DFT results

HISS predicts that a slab cut parallel to the (100) plane of Al3O6Y (~10 Å thick, indexed on the ordered crystal's axes) has a computed energy band gap of 4.86 eV. HISS gives the (11-20) facet of hexagonal MoRu7 (#187) (4.1 Å thin film) a computed energy band gap of 0.00 eV. SG4 predicts that orthorhombic Ni2SiSr (#59) has a computed energy band gap of 0.00 eV. r2SCAN predicts that a slab cut parallel to the (010) plane of GeMn2Rh3 (slab thickness of about 13 Å, indexed in the ordered cell, Mn atoms nearest the surface replaced with Fe) has a computed energy band gap of 0.00 eV. HSE06 predicts that the (1 1 0) facet of tetragonal AuGa2LaPt (#129) (4.4 Å thin film) has a computed energy band gap of 0.00 eV. HSE06 gives the (11-20) facet of rhombohedral AsCuGeS (#160) (3.8 Å thin film) a computed energy band gap of 1.80 eV. HISS predicts that a slab cut parallel to the (010) plane of AsIrTe (thickness: approx. 12 Å) has a computed energy band gap of 1.38 eV. PBEsol gives the (11-20) surface of Ba2PdCuP2 (P-6m2) (6.2 Å film) a computed energy band gap of 0.00 eV. BEEF-vdW gives a slab cut parallel to the (001) plane of Pt2Ta (thickness ≈ 10 Å, Ni substituted for the outermost Pt) a computed energy band gap of 0.00 eV. HSE06 predicts that hexagonal As3B4P (#186) has a computed energy band gap of 1.67 eV. HISS gives the (110) surface of Rh4Cu (I4/m) (12.6 Å film) a computed energy band gap of 0.00 eV. HSE06 gives monoclinic AlGa2Sr2 (#12) a computed energy band gap of 0.00 eV.